According to r2SCAN, a vacancy–C defect pair (V_As–C_As) in gallium(III) arsenide (GaAs) (net charge 0 e) has a Bader charge of one Ga atom 1.6 Å from the defect center of 0.79 e, a Bader charge of one Ga atom 2.8 Å from the defect center of 0.82 e, a Bader charge of one Ga atom 2.9 Å from the defect center of 0.83 e, a Bader charge of one Ga atom 3.0 Å from the defect center of 0.43 e, a Bader charge of one As atom 3.2 Å from the defect center of -0.65 e and a Bader charge of one Ga atom 3.5 Å from the defect center of 0.59 e.
At the r2SCAN level, a missing Zn atom in IGZO (InGaZnO₄) (P2/m) (host with row-type Ga–Zn order, defect in charge state q = -2) shows a mean Bader charge on 4 Ga atoms at 3.3 Å from the defect centre of 1.92 e and a mean Bader charge on 2 In atoms at 3.5 Å from the defect centre of 1.92 e.
According to r²SCAN on r²SCAN+rVV10 geometries, a Ga atom (in CH3Ga; bonded to C, and to 3 Ir of the surface) of reacted GaMe3 (split into CH3Ga (on Ir) and 2 × CH3 (on Ir)) on adsorbate-free Ir(111) (surface coverage 0.98 nm⁻²) (remark: other products may be lower) has a ground-state q_Bader(Ga) of 0.90 e, a final-state Bader charge of Ga, including the core-hole charge of 0.87 e and a number of electrons gained by the adsorbate on core-hole formation from Bader analysis, which overestimates the charge transfer of 1.00.
At the r²SCAN on r²SCAN+rVV10 geometries level, a surface Ga atom (bonded to 5 O, and to O of the adsorbate; 1.8 Å below the adsorbate-free surface's top heavy atom) beside the adsorbed product of the step O-H* + MoO2Cl2 → O-MoO2Cl* + HCl on hydroxylated β-Ga2O3(010), with 5.8 terminal OH and 5.8 bridging OH per nm² (coverage 0.73 per nm²) (remark: the product may have lower forms) shows a ground-state q_Bader(Ga) of 2.00 e and a final-state Bader charge of Ga, including the core-hole charge of 2.41 e.
According to r2SCAN, As on N's site next to As on N's site in wurtzite GaN (P63mc) (charge 0) has a mean Bader charge on 2 Ga atoms at 3.7 Å from the defect centre of 1.40 e and a mean Bader charge on 5 N atoms at 4.3 Å from the defect centre of -1.61 e.
According to r²SCAN on r²SCAN+rVV10 geometries, a Ga atom (in C4H10Ga; bonded to 2 C, and to 2 O of the surface) of the adsorbed product of the step O-H* + GaEt3 → O-GaEt2* + C2H6 on hydroxylated α-Al2O3(0001), with 15.3 bridging OH per nm² (coverage 0.73 per nm²) (remark: the product may have lower forms) has a ground-state q_Bader(Ga) of 1.50 e, a final-state Bader charge of Ga, including the core-hole charge of 1.80 e and a number of electrons gained by the adsorbate on core-hole formation from Bader analysis, which overestimates the charge transfer of 0.24.
According to r2SCAN, Ga diffusing by the vacancy mechanism in nickel monoaluminide (NiAl) (Pm-3m) (replacing aluminum, with an aluminum-site vacancy as its partner) has a Bader atomic charge of gallium in the transition-state configuration of 0.21 e, a magnetic moment of Ga at the transition state of 0.0 μ_B, a saddle-point relaxation volume of 0.1 Å³, a minimum Ga-Ni distance at the transition state of 2.45 Å and a minimum Ga-Al distance at the transition state of 2.83 Å.